crystal	symmetry	system	functional	remark	valence band maximum below the vacuum level [eV]	measured
orthorhombic BaTeS3(001) slab	Pnma, #62	thickness t = 5.5 Å	PBEsol	-	4.77	-
rhombohedral SrGe2As2	R-3m, #166	freestanding sheet, thickness 1 layer	MGGAC	-	5.10	-
monoclinic HfSnO4(010) slab	P2/c, #13	thickness t = 11.5 Å	HSE06	-	8.12	-
SrAgBi	P4/nmm	(001) surface, 7.5 Å film	HSE06	-	2.42	-
orthorhombic lead(IV) sulfide(100) slab	Pnnm, #58	thickness t = 10.8 Å	r2SCAN	-	4.63	-
Ba3MgGe2	Ibam	(010) surface, 23.0 Å film	r2SCAN	-	1.96	-
monoclinic LiLa2SbO6(010) slab	P21/c, #14	thickness t = 5.7 Å	optPBE-vdW	-	5.55	-
InGa2Al2P5	Cm	(010) surface, 3.9 Å film	HISS	-	6.51	-
rhombohedral Ga3Al2P2Sb3(11-20) slab	R3m, #160	thickness t = 8.3 Å	PBEsol	-	4.92	-
monoclinic ZnSeF(100) slab	C2, #5	thickness t = 17.0 Å	r2SCAN	-	6.02	-
Sn3GeS4Se4	-	freestanding sheet	optPBE-vdW	-	6.15	-
tetragonal CaAl2Te4(100) slab	I422, #97	thickness t = 12.0 Å	r2SCAN	-	5.88	-
monoclinic HfZrS4	C2/c, #15	freestanding sheet, 2 ML	HSE06+D3	-	7.03	-
trigonal lithium hexafluorozirconate(11-20) slab	-	thickness t = 10.0 Å	vdW-DF2	-	8.73	-
rhombohedral KScSeTe(11-20) slab	R3m, #160	thickness t = 4.1 Å	PBEsol	-	5.08	-
CrSbSe	P213	(001) surface, 9.4 Å film	HSE06	-	5.19	-
trigonal Zr2N2S(11-20) slab	P-3m1, #164	thickness t = 5.4 Å	HSE06	-	4.55	-
rhombohedral Cd4ZnSTe4(11-20) slab	R3m, #160	thickness t = 4.4 Å	r2SCAN	-	5.73	-
rhombohedral gallium(II) telluride	R-3m, #166	freestanding sheet, 3 ML	rVV10	-	4.84	GaTe (C2/m): ionisation energy 4.95 eV
monoclinic CdZn4Se2Te3(010) slab	Cm, #8	thickness t = 6.3 Å	r2SCAN	-	5.64	-
tetragonal potassium tetrahydroborate(001) slab	P42/nmc, #137	thickness t = 9.8 Å	PBEsol+D3(BJ)	-	6.58	-
trigonal ZrGe2O6(10-11) slab	P-31m, #162	thickness t = 12.4 Å	HSE06	-	8.24	-
hexagonal rubidium nickel tribromide(11-20) slab	P63/mmc, #194	thickness t = 10.9 Å	HSEsol	not the ground state	6.68	-
monoclinic In4AlAs3Sb2(010) slab	Cm, #8	thickness t = 8.7 Å	r2SCAN	-	5.08	-
orthorhombic Rb2CuTaSe4(010) slab	Fddd, #70	thickness t = 10.4 Å	HSE06	-	5.04	-
monoclinic Bi2Te2Se(100) slab	P21/m, #11	thickness t = 12.3 Å	PBEsol	-	5.03	-
Ge2PtSe2Te2	-	freestanding sheet	PBEsol	-	5.40	-
KGeO6I	P312	(11-20) surface, 7.6 Å film	r2SCAN+rVV10	-	6.98	-
BiGaO3	P21/c	(001) surface, 7.5 Å film	r2SCAN	-	6.06	-
CuGeSiP3	Cm	(010) surface, 3.7 Å film	LDA	-	5.42	-
tetragonal MgZrN2(110) slab	I41/amd, #141	thickness t = 7.9 Å	r2SCAN+rVV10	-	3.83	-
orthorhombic Ba2Au2Sn(100) slab	Immm, #71	thickness t = 4.8 Å	r2SCAN+D3(BJ)	-	2.55	-